Simulation summary

| Formula | System | Method | Remark | Imaginary vibrational wavenumber of the boron atom in a frozen host matrix, lowest of three modes [1/cm] | Frozen-host B vibrational frequency ν2 (second of three in ascending order) [1/cm] | Highest of the three B vibrational frequencies with host atoms fixed [1/cm] |
|---|---|---|---|---|---|---|
| additional B atom in a-WSi2 | in one cell, at the highest saddle of the easiest endless path, with nearby atoms Si 1.96, W 2.08, W 2.13, W 2.18 Å away | DFT (r2SCAN) | a learned potential made the glass | 205 | 628 | 799 |